Crystal	Space group	Case	Method	Density of states within about 0.4 eV of the Fermi level [states/eV per atom]
RbCd4As3	R-3m	point defect Se_As (8-fold site), 1/12 substitution	DFT-PBEsol	0.110